First-principles data

1. OH⁻-mediated Si–N bond breaking in the Si(NH₂)₂F-NHSiH₃ cluster model of silicon nitride in water, 4 additional explicit water molecules, 1 M etchant, associative mechanism: ωB97M-V/SMD//B3LYP-D4 (remark: this method missed its lab check) electronic complexation energy (reactant complex minus separated reactants) -43.4 kJ mol⁻¹, electronic energy of the first saddle point (Si–O bond formation) measured from the separated reactants -12.2 kJ mol⁻¹, electronic energy ΔE of the first intermediate (an adduct) with the separated reactants as zero -97.5 kJ mol⁻¹, TS2 electronic energy (H transfer, vs. free reactants) -54.1 kJ mol⁻¹, ΔE_elec of INT2 (adduct) vs. separated reactants -57.4 kJ mol⁻¹, ΔEel(TS3, Si–N cleavage + H transfer) vs. separated reactants -53.7 kJ mol⁻¹